compound, space group, functional, V/N [Å³ per atom]
tetragonal V5B2As, "I4/mcm, no. 140", PBE, 11